bare ruthenium(0001) versus amorphous SiO2, OH coverage 4.1 nm⁻², initial uptake of (1-ethyl-1,4-cyclohexadiene)(ethylbenzene)ruthenium after the inhibitor butanal (100 Pa; a layer with a one-molecule gap in each cell wherever it stays), precursor at 10 Pa by transition-state theory on optB88-vdW//r2SCAN+rVV10 (no better than guessing on published processes) (remark: r2SCAN+rVV10 missed its lab check on sticking probabilities; first steps on ideal surfaces, not a film's selectivity; one patch of a glass that a learned potential made; the reference surface relaxed to a lower form; the slab has a lower form; this approach missed its lab check on selectivity; uptake on Ru(0001) is rough; uptake on SiO2 is rough) => log10 of the uptake rate on Ru(0001) over that on SiO2 (150 °C) -9.6